Calculated properties

DFT (PBEsol) gives ordered Ta₀.₅Nb₀.₅N (Pmma) a lowest optical phonon frequency at Γ (imaginary shown as negative) of 135.5 cm⁻¹, a total EPC strength λ of 0.185 and an electronic mean free path at T = 300 K of 14.11 nm.